First-principles data

Q: What does SOGGA give for Al2 Cu1 Ni1 [Fm-3m, No. 225]?
A: The D(E) averaged from about 0.4 eV below to about 0.4 eV above EF is 0.239 states/eV per atom.

Task: estimate the DFT-HSE06 result for Mo substituting for Te in alpha-TeO2 [P41212] (25% Mo).
Answer: theoretical widest gap in the density of states around EF 1.676 eV, theoretical energy separation between the highest filled and lowest empty states 1.676 eV and total spin moment per cell 2 Bohr magnetons
In experiments on undoped TeO2 (α, P41212), the optical gap is 3.75 eV.

Task: estimate the r2SCAN+SOC result for La5Ag2Sb [I4/mcm].
Answer: D(E) averaged from about 0.4 eV below to about 0.4 eV above EF 1.191 states/eV per atom

Q: What does DFT-HSE06 give for a (100)-oriented Ag2 Mg1 S4 Si1 surface [I-42m, No. 121] (8.2-Å-thick slab)?
A: The IP is 6.27 eV.

Q: What does BEEF-vdW give for a (001)-oriented Ca1 Ga4 Ni1 surface [Pmma, No. 51] (13.6-Å-thick slab)?
A: The vacuum work function is 3.41 eV.

Q: What does DFT-HSE06 give for Ni substituting for In (site 2 of 2) in gamma-InSe [R3m] (1 in 14)?
A: The theoretical widest gap in the density of states around EF is 0.269 eV, the theoretical energy separation between the highest filled and lowest empty states is 0.124 eV and the maximum spin magnetic moment on a single atom is 1.588 Bohr magnetons.
In experiments on undoped InSe (rhombohedral, R3m), the band gap is 1.32 eV (indirect).

Q: What does PET-OMat-S (machine-learned potential) give for Ca1 Ge1 N2 Si1 Sr1 [Pm, No. 6] (remark: doubtful: the cell and its end members may not have kept one structure)?
A: The energy of mixing ΔE_mix (reference states: SrCaGe2N2 and SrCaSi2N2, both in space group P21/m) is 18.16 meV/atom.

Q: What does PET-OMAD-S+D3(BJ) (machine-learned potential) give for Se3 Te1 Zr2 [Pmn21, No. 31]?
A: The formation energy from the elements is -1.19 eV atom⁻¹.